GeO₆Si₂ [#5], +2.25% biaxial (001) strain at constant perpendicular cell length by SevenNet-0 (machine-learned potential) -> strain energy 3.164 meV/atom, average in-plane stress (tensile positive) 1.597 GPa
MnSeTe [#14], +2.4% strain applied along the [001] axis by PET-OMat-S (machine-learned potential) -> strain energy 5.037 meV/atom, uniaxial stress σ (positive in tension) 3.459 GPa
magnesium telluride [#186], +2% strain applied along the [11-20] axis by PET-OMat-S (machine-learned potential) -> strain energy 1.225 meV/atom, uniaxial stress σ (positive in tension) 0.601 GPa
CO₄Sn [#82], -1.2% (001) biaxial strain by PET-OMAD-S (machine-learned potential) -> strain energy 0.408 meV/atom, average in-plane stress (tensile positive) -0.432 GPa
Cd4Te3Se [P-43m], +1% biaxial strain in the (111) plane by bond-order (force field) -> strain energy 1.509 meV/atom, average in-plane stress (tensile positive) 0.735 GPa
lithium hexafluoroplatinate(IV) [#136], +2% (001) biaxial strain by PBE -> strain energy 2.736 meV/atom, average in-plane stress (tensile positive) 1.781 GPa
AsNbP₃W [#8], +1.2% (001) biaxial strain by PET-OMAD-S (machine-learned potential) -> strain energy 3.853 meV/atom, average in-plane stress (tensile positive) 3.302 GPa
O₆SnSr₂Zr [#87], +0.8% strain applied along the [001] axis by rigid-ion Morse (force field) -> strain energy 0.774 meV/atom, uniaxial stress σ (positive in tension) 2.220 GPa
Pb₃S₂Se [#164], -2% (0001) biaxial strain by WC -> strain energy 5.466 meV/atom, average in-plane stress (tensile positive) -1.666 GPa
BaO₆Ru₂Sr [#225], -4.5% biaxial (001) strain at constant perpendicular cell length by SevenNet-0 (machine-learned potential) -> strain energy 62.87 meV/atom, average in-plane stress (tensile positive) -20.30 GPa
Ge₃Si₅ [#8], +3% biaxial (100) strain at constant perpendicular cell length by Tersoff (force field) -> strain energy 23.45 meV/atom, average in-plane stress (tensile positive) 5.317 GPa
AsNb₄P₃ [#5], -0.8% (001) biaxial strain by SevenNet-0 (machine-learned potential) -> strain energy 1.789 meV/atom, average in-plane stress (tensile positive) -2.176 GPa
HfO₈Si₂Ti [#119], -1.2% (001) biaxial strain by PBE (remark: doubtful) -> strain energy 3.717 meV/atom
HfO₉Sr₃Ti₂ [#123], +1% (001) biaxial strain by PBE -> strain energy 2.676 meV/atom, average in-plane stress (tensile positive) 3.411 GPa
Ga₃N₈V₃ [#174], +1.5% strain applied along the [0001] axis by PBEsol -> strain energy 1.924 meV/atom, uniaxial stress σ (positive in tension) 3.389 GPa
Ca₂PbSn₅ [#47], +3% shear deformation between [100] and [001] by PET-MAD-S 1.6 (machine-learned potential) -> strain energy 1.290 meV/atom, τ 0.482 GPa